1. SnS2, 2D sheet, bilayer, parallel stacking, S above subsurface S: PBE+D3(BJ) E_vac − E_CBM 5.20 eV
2. Cd2AsI, 2D sheet, bilayer, 0° twist, I at the hollow site: rSCAN (remark: doubtful) E_vac − E_CBM 4.11 eV
3. InS, 2D sheet, 2L, parallel, top-layer S over bottom-layer In: r²SCAN+rVV10 E_vac − E_CBM 4.55 eV
4. ordered HfNI0.5Br0.5, 2D sheet, bilayer, one layer rotated by 180°, I directly above Hf: HSE06@PBE (remark: doubtful) E_vac − E_CBM 4.30 eV